Computed values

r²SCAN+rVV10 run on BaSe3 (P-421m) finished: enthalpy of formation = -1.27 eV per atom
r²SCAN+rVV10 run on La9C48O8 (P-3m1) finished: elastic shear modulus = 88 GPa, tensile modulus = 221 GPa
DFT-HSE06 run on MnCa₆O₈ (Fm3̄m) finished: average volume per atom = 13.7 Å³ per atom
DFT-r2SCAN run on ZrVN (P4/nmm), interstitial H finished: binding energy of an extra hydrogen atom to the host lattice = 0.43 eV, change in cell volume induced by one extra hydrogen atom = 1.7 Å3, total magnetic moment of the cell with one extra H atom relative to the pristine cell = 0.00 Bohr magnetons
RPA, on RPBE's structures run on (111) GaCuPt₆ surface (Fm3̄m) finished: ΔE_H* (RPA) = -0.47 eV, RPA adsorption energy of CO = -1.43 eV, RPA adsorption energy of H relative to that of CO = 0.96 eV
DFT-r2SCAN run on Co₅Nb (P4/mmm) finished: elastic shear modulus = 107 GPa, tensile modulus = 276 GPa
HSE06 with spin-orbit coupling where it matters, over all directions run on corundum-type indium(III) oxide (R3̄c) finished: electron effective mass m* = 0.21 m0; vs measured: In2O3 (Ia-3): electron mass = 0.3 m_e (crystalline)
BEEF-vdW run on Y7Pd2Au (Cmc21) finished: enthalpy of formation = -0.53 eV per atom
r²SCAN+rVV10 run on (100) VAu₃Te₄ surface (P4̄3m) finished: E_surf = 0.43 J/m²
DFT-r2SCAN run on LaCu16Hg7AlSi7Te32 (P-42m), (201) surface (remark: perhaps lowered by a distortion) finished: E_surf = 0.32 J/m²
rev-vdW-DF2 run on NbO₅N (P1̄) finished: ρ = 3.45 g/cm³, energy relative to competing phases = 12 meV per atom
r²SCAN+rVV10 run on RbKSn2 (I41/acd) finished: average volume per atom = 39.3 Å³ per atom